Computed values

interfacial Si replacing Co in the CSL-matched B20 CoSi(001)/TaN(0001) interface with Ta-terminated WC-type TaN, one antisite atom per 1.54 nm², matched at 8:21 surface cells, rotated by 0°, TaN strained by -0.5% and -1.5% by RPBE (remark: not checked against measurements; an idealized interface, with no sites tried inside the TaN; the interface was relaxed in a higher electronic state) -> segregation energy at the most stable site, relative to a substitutional site in bulk CoSi (negative = favorable segregation) -1.54 eV